First-principles data

Calculations on Ca3EuN2I2 [Pm] with DFT-r2SCAN yield a ΔE_hull of 12 meV per atom, a cohesive energy of 3.94 eV atom⁻¹, a mass per unit volume of 4.92 g/cm3 and an E_form (SOC) of -1.364 eV atom⁻¹. Calculations on the rubidium potassium cadmium hydride RbK3Cd2H8 [P-3m1] with DFT-r2SCAN yield a formation energy of -0.18 eV atom⁻¹. With DFT-r2SCAN, we obtain for BaMgBe2Cl8 [R-3] a volume of 22.1 Å³/atom. With DFT-r2SCAN, we obtain for the calcium lutetium tin oxide Ca2Lu2Sn2O [I4/mmm] a Re εr at 633 nm wavelength of 9.4 and an optical dielectric constant (imaginary part, 633 nm) of 10. Calculations on Fr3NdSb2O6 [P-3m1] with DFT-r2SCAN yield an electron eff. mass (ab plane) of 1.3 m₀ and an electron effective mass along c of 5.3 m₀. Calculations on the magnesium iridium silicide Mg2Ir2Si [C2/c] with DFT-r2SCAN yield an Ir–Si nearest-neighbor distance of 2.31 Å and a Mg–Ir nearest-neighbor distance of 2.73 Å. With r2SCAN+rVV10, we obtain for the lanthanum tin selenide La2SnSe [Cmcm] a shear elastic modulus of 33.2 GPa, an elastic modulus (E) of 85.2 GPa, a Poisson's ratio σ of 0.28, a mass per unit volume of 6.54 g/cm3, a bulk modulus (K) of 65.3 GPa and a universal anisotropy index A^U of 2.0. Calculations on jokokuite (MnSO4·5H2O) with r2SCAN+U+rVV10 shifted to the HSE06 gap yield a refractive index at 589 nm at 6° to the c axis of 1.53, a refractive index for 589 nm light polarised at an angle of 16° to the b-axis of 1.54 and a refractive index at 589 nm nearly normal to the bc plane of 1.54. With DFT-r2SCAN, we obtain for the barium palladium indium antimonide Ba2Pd6InSb [R-3m] a n(Ba 5p) per atom summed over filled states of 6.0, an EF-referenced center of mass of the occupied Ba 5p partial DOS of -13.76 eV, a n(Pd 4d) per atom summed over filled states of 9.5, an EF-referenced center of mass of the occupied Pd 4d partial DOS of -2.41 eV, a n(In 5s) per atom summed over filled states of 1.2 and an EF-referenced center of mass of the occupied In 5s partial DOS of -5.95 eV. With DFT-r2SCAN, we obtain for intermetallic Ti2NbAu [P4/mmm] a plasma frequency ωp of 5.02 eV, a Fermi velocity vF (rms) of 4.08 ×10⁵ m/s, a ρ·λ of 8.43 ×10⁻¹⁶ Ω m², a smallest intraband plasma frequency of 4.06 eV, a plasma frequency along the direction where it is highest of 5.44 eV and a figure of merit ρλ along the optimal transport axis of 7.25 ×10⁻¹⁶ Ω m². Calculations on intermetallic TiFePtZn [F-43m] with DFT-r2SCAN yield a maximum local spin magnetic moment μ_spin within a sphere of 2.59 μ_B. With DFT-r2SCAN, we obtain for intermetallic HfMnAl2 [P4/mmm] a σ_abs/V for a small spherical nanoparticle in water at λ = 400–700 nm of 16 μm²/μm³ and a σ_abs/V for a small spherical nanoparticle in water at λ = 700–1350 nm of 5.2 μm²/μm³. With DFT-r2SCAN, we obtain for the silver bismuth iridium oxide AgBi2IrO8 [Cmmm] a DOS at EF with SOC of 0.16 per eV per atom. Calculations on the barium nickel arsenide BaNi6As2 [P4/mmm] with DFT-r2SCAN yield a Re εr at 633 nm wavelength of -7.5 and an optical dielectric constant (imaginary part, 633 nm) of 16. Calculations on Cs2TlZrOF5 [I4mm] with r2SCAN shifted to the HSE06 gap + SOC yield a long-wavelength index of refraction of 1.66, an optical permittivity ε_opt of 2.77, an index of refraction at 589 nm of 1.69, a long-wavelength birefringence of 0.105, a Δn(589 nm) of 0.117 and an Abbe value of 38. Calculations on the calcium nickel platinum germanide Ca2NiPt3Ge4 [P-4m2] with DFT-r2SCAN yield a plasma frequency ωp of 4.62 eV, a Fermi velocity vF (rms) of 5.75 ×10⁵ m/s, a ρ·λ of 13.6 ×10⁻¹⁶ Ω m², a smallest intraband plasma frequency of 2.06 eV, a plasma frequency along the direction where it is highest of 5.47 eV and a figure of merit ρλ along the optimal transport axis of 9.71 ×10⁻¹⁶ Ω m².